Calculated properties

Calculations on the abstraction reaction MoO2Br2 + SiCl3 → MoO2Br + SiBrCl3 in the gas phase with ωB97X-D3(BJ) yield a charge on Mo in the first product from Hirshfeld population analysis of 0.83 e, a length of the new silicon–bromine bond in the second reaction product of 2.18 Å, a second-product Mayer bond order for the newly created Si–Br bond of 1.25 and a q(Si) (Hirshfeld, second product) of 0.32 e.

Calculations on the reaction Hf(OCH3)4* + 4 H* (on O) → Hf vacancy holding 4 H + Hf(OCH3)4(g) at a top Hf atom (originally bonded to 6 O) on clean (-111)-oriented slab of monoclinic HfO2 (1.31 nm² slab cell) with rev-vdW-DF2//r2SCAN+rVV10 (remark: not checked against measurements; a state may be metastable) yield a desorption energy (E_des) of the etch product of 3.94 eV.

With a collision-limit estimate on ωB97M(2)//PBE0-D3(BJ) with Lindemann falloff, we obtain for the gas-phase reaction Al(C2H5)2(dmap) → Al(C2H5)2 + dmap (dmap: 1-dimethylamino-2-propoxide) (remark: not checked against measurements) a common logarithm of an upper bound to k in s⁻¹ at 300 °C, N2 bath gas at 100 Pa of -31.4.

Calculations on a (001) slab in vacuum with 6 cation layers cleaved from bulk θ-Al2O3 (space group C2/m) (indexed on a 11.8 × 2.9 × 5.6 Å cell, 2×1 cell, with 1 × (O replaced by 2 Cl) on each face per 34 Å² cell) with r2SCAN+rVV10 (remark: not checked against measurements) yield an average bond length of surface Cl bonded to 1 cation of 2.08 Å, an average Bader charge of surface Cl bonded to 1 cation of -0.80 e, an average surface M–Cl_2c bond length of 2.44 Å, a Bader partial charge averaged over surface chlorine atoms bridging 2 cations of -0.81 e, an average surface M–O_3c bond length of 1.82 Å and a Bader partial charge averaged over surface oxygen atoms bridging 3 cations of -1.66 e.

Calculations on a Ru atom (in C7H10Ru; bonded to H and 5 C, and to 2 Si of the surface) of the adsorbed product of the step Si-H* + Ru(EtCp)(dmpd) → Si-Ru(EtCp)* + Hdmpd (dmpd = 2,4-dimethylpentadienyl) on 2×1-reconstructed Si(100) slab with both atoms of every dimer singly H-terminated (coverage = 0.85/nm2) with PBEsol ΔSCF on r2SCAN+rVV10 geometries (remark: its lab check passed, but had no case like this; its calibration, in a metal, may not carry over; the product may have lower forms; less sure, as electrons probably drifted into a level that the hole pulls down; less sure for a transition metal in a compound) yield a BE(Ru 3d5/2) relative to E_vac of the surface prior to adsorption (single-line experimental calibration) of 284.51 eV.

Calculations on the gas-phase dissociative ionization e⁻ + ZnEt2(PMe3) → ZnEt2⁺ + PMe3 + 2 e⁻ with r2SCAN-D4//ωB97X-D3(BJ) (remark: not checked against measurements) yield a thermodynamic threshold energy at 0 K of 8.20 eV.

With LAK on r2SCAN geometries, we obtain for an O atom (bonded to 1 In, 1 Ga and 2 Zn; 3.10 Å from the defect) at interstitial H (charge -1; as H on metal; nearest metals Zn at 1.7 Å, In at 2.0 Å, Zn at 2.1 Å, Ga at 2.7 Å and Ga at 3.4 Å) in amorphous InGaZnO4 (cooled at 270 K/ps) (remark: such values missed their lab check; a learned potential made the glass; usually not the lowest form at this charge) a ¹⁷O quadrupole coupling constant (C_Q) of -2.15 MHz.

Calculations on wurtzite Al0.75Sc0.25N with Y on 2.08% of the cation sites (stress-free, one quasi-random Al35Sc12YN48 cell) with HSE06 (remark: the same calculation in r2SCAN+rVV10 missed its lab check) yield a k_t^2 of 16.3 %.

With ωB97M-V//ωB97X-D3(BJ), we obtain for the gas-phase electron–SiHFBr2 collision process yielding the SiHBr2⁺ fragment ion, a neutral F atom and 2 free electrons (remark: not checked against measurements) a thermodynamic threshold energy at 0 K of 14.07 eV.

Calculations on a parallel bilayer of MoS2 in AbA BcB stacking (under a vertical pressure of 0.5 GPa, sites lettered from the bottom, anions in capitals) with rev-vdW-DF2 with spin-orbit coupling (remark: not checked against measurements) yield an absolute Γ-point VBM position (referenced to the vacuum above) of -5.693 eV, a VBM weight on layer 1 from the bottom of 46 %, a VBM weight on layer 2 from the bottom of 54 %, an E_CBM at wave vector 0.53 × ΓK w.r.t. the vacuum above the top surface of -4.507 eV, a layer 1 character of the conduction-band minimum (bottom layer = 1) of 63 % and a layer 2 character of the conduction-band minimum (bottom layer = 1) of 37 %.

With transition-state theory on rev-vdW-DF2//r2SCAN+rVV10, we obtain for the reaction [C5H7O2]* + Hf(MeCp)2Me(OMe) → Me* + [C5H7O2]Hf(MeCp)2(OMe)* (Hf(MeCp)2Me(OMe) = methoxo(methyl)bis(methylcyclopentadienyl)hafnium) at a full inhibitor layer of acetylacetone (enol) (bound by Hacac + OH* → C5H7O2* + H2O; 3.3 per nm²), less one molecule per cell, on a-HfO2 with a surface OH coverage of 6.7 per nm² (1.19 nm² supercell, gas pressure 10 Pa) (remark: not checked against measurements; a product has no bond to the surface, and might desorb; one patch of a glass that a learned potential made; the product can fall back, so it assumes a further step that takes 1 s; with estimated vibrations) a log10 of the net rate per site in s⁻¹ at 150 °C, for this reaction in the absence of competing ones of -25.6, a log10 of the net rate per site in s⁻¹ at 250 °C, for this reaction in the absence of competing ones of -22.3 and a log10 of the net rate per site in s⁻¹ at 350 °C, for this reaction in the absence of competing ones of -21.4.

With r2SCAN ΔSCF on r2SCAN+rVV10 geometries, we obtain for a surface W atom (bonded to 10 W, and to P of the adsorbate; level with the adsorbate-free surface's top heavy atom; one of 2 alike) beside reacted PH3 (split into HP (on W) and 2 × H (on W)) on bare W(110) (coverage 0.88 per nm²) (remark: its lab check passed, but had no case like this; other products may be lower) a W 4f7/2 binding energy (referenced to the Fermi level, calibrated to one measured line) of 31.14 eV, a W 4f7/2 BE shift from the substrate signal of -0.25 eV, an initial-state part of BE(W 4f7/2) − BE(substrate W 4f7/2) of -0.14 eV and a final-state contribution to the W 4f7/2 core-level shift relative to the substrate peak of -0.11 eV.